Calculated properties

the dissociation of adsorbed RuH(PF3) into adsorbed Ru(PF3) and H on the Al/Ru-terminated RuAl(110) surface was studied in r2SCAN+rVV10//rev-vdW-DF2 (remark: the same calculation in rev-vdW-DF2 missed its lab check; a ligand is bound by another atom than usual; the barrier may be far too high, as the path may not begin at the reactant's lowest pose; the slab's lower magnetic state isn't used), where its reaction barrier measured from the adsorbed reactant equals 0.66 eV. the reaction iPr-dad* → CH3CH(CH3)NCHCH* + CH3CH(CH3)N* on Al-terminated NiAl(100) (iPr-dad: 1,4-diisopropyl-1,4-diazabutadiene) was studied in rev-vdW-DF2 (remark: this method missed its lab check), where its reaction barrier measured from the adsorbed reactant equals 0.64 eV and its ETS relative to the gas-phase reactant equals -3.52 eV. MoO(CH2CHCH2)* dissociation into MoO* and CH2CHCH2* on Mo(111) was studied in optB88-vdW//rev-vdW-DF2 (remark: the same calculation in rev-vdW-DF2 missed its lab check; DFT didn't follow the whole path), where its reaction barrier measured from the adsorbed reactant equals 0.53 eV. the reaction Rh(cyclo[CH2CH2CHCHCH2CHCHCH])(acac)* → Rh(acac)* + cyclo[CH2CH2CHCHCH2CHCHCH]* on Rh(100) (acac: acetylacetonate) was studied in rev-vdW-DF2 (remark: this method missed its lab check; only an estimate, as no saddle converged), where its reaction barrier measured from the adsorbed reactant equals 1.21 eV.